Computed values

Ba₅Ga [P4/mmm]; HSE12s; density of states within about 0.4 eV of the Fermi energy 1.261 states/eV per atom
LiRh₂Ge [Fm3̄m], using the LiCu₂Ge cell parameters; AM05; density of states within about 0.2 eV of the Fermi energy 0.249 states/eV per atom; average Fermi velocity 8.602 10⁵ m/s
Mg2ScSn [P4/mmm], at 6 GPa; r²SCAN; lattice parameter a 4.247 Å; c-axis length 4.422 Å; theoretical density 4.420 g/cm3; mean NN distance 3.003 Å; shortest Mg–neighbor distance in the first coordination shell 3.003 Å; largest Mg–ligand distance in the first coordination shell 3.065 Å
Hf2InB2 [Cmmm]; PET-MAD-S 1.6 (machine-learned potential) (remark: doubtful: it relaxed to a cell whose proportions differ from the given one's by over 8%; without LO-TO splitting); maximum zone-center phonon frequency (no LO-TO splitting) 956 cm⁻¹